Computed values

Calculations on a (10-10)-oriented film of KCoCl₃ (about 12 Å thick (on the ordered crystal's own axes), with Cs for the outermost K) with HSE06 (remark: doubtful) yield an electron affinity of 2.18 eV.

With PBEsol, we obtain for a (311) slab of cubic Cr (space group #229) (3.8 Å film) (remark: doubtful) a density of states within about 0.2 eV of the Fermi level of 1.070 states/eV per atom, a spin polarisation near the Fermi level of 26.51 % and a largest spin moment on one atom of 1.512 μB.

Calculations on a neutral In vacancy (V_In) (site 1 of 5) in monoclinic In₅GaP₂Sb₄ (space group #8) (24-atom cell) with PBEsol (remark: doubtful: it relaxed to a cell whose proportions differ from the given one's by over 8%) yield a density of states within about 0.4 eV of the Fermi level of 0.240 states/eV per atom.

With r2SCAN, we obtain for a (10-10) slab of hexagonal Mg₃CuAl₃Ge₂ (space group #189) (17.4 Å film) a mean distance to the nearest neighbour of 2.607 Å, a distance between the film's outermost nuclei of 15.91 Å and a shortest distance between two atoms of 2.554 Å.

With HSE06, we obtain for Mg2HfGeO6 (space group R3) a density of 6.277 g/cm³, a mean distance to the nearest neighbour of 1.949 Å, a lattice constant a of 5.123 Å, a lattice constant c of 13.82 Å, a mean distance from Ge to its 6 nearest neighbours of 1.919 Å and a mean distance from Hf to its 6 nearest neighbours of 2.078 Å.

Calculations on Pt substituting for Ag in AgGeTaO5 (space group C2/c) (1 in 4) with r2SCAN+rVV10 yield a theoretical widest gap near the Fermi level of 1.206 eV and a theoretical gap between filled and empty levels of 1.206 eV.

Calculations on Fe substituting for Si in Si2CN4 (space group Pc) (1 in 8) with r2SCAN (remark: doubtful: two programs disagree under PBEsol) yield a substitution energy of 4.90 eV.

With BEEF-vdW, we obtain for the (001) surface of RaAg2SnSe4 (space group I222) (8.5 Å film) an ionization potential of 5.45 eV.

Calculations on La on the Eu site (La_Eu) in melilite-type Eu₂MgSi₂O₇ (1 in 8) with HSE06 yield a density of states within about 0.4 eV of the Fermi level of 0.018 states/eV per atom, a net spin moment of the cell of 50 μB and a largest spin moment on one atom of 6.894 μB.

With HSE12, we obtain for a (10-10) slab of hexagonal Ca₃Bi₂Sb (space group #193) (21.5 Å film) (remark: doubtful: it includes the strain energy of another functional's geometry) a surface energy of 0.62 J/m².

Calculations on a two-dimensional crystal of monoclinic Mg₂VBr₆ (space group #12) (1 layer) with PET-OMat-S+D3(BJ) (machine-learned potential) yield a formation energy of -1.48 eV per atom.

With r2SCAN, we obtain for a neutral H vacancy (V_H) in a sheet of YHBrI (36-atom cell, from the pure elements) a formation energy of 1.08 eV.